Formula  Case  Method  Rise of the F (at 7.01 fs) [Å]  Rise of the F (at 15.71 fs) [Å]  Rise of the F (at 25.03 fs) [Å]  Rise of the F (at 39.22 fs) [Å]  Rise of the F (at 55.82 fs) [Å]
initially bare TiN(100), then modified (added F: 11.2 per nm²)  recoil ejection of F from the surface, kick along the outward normal to the F atom, which has 1 F-Ti bond to the surface and is outermost, 0.71 nm² cell at 0 K, one trajectory after a recoil of 6.43 eV  r2SCAN molecular dynamics  0.53  1.06  1.50  2.03  2.56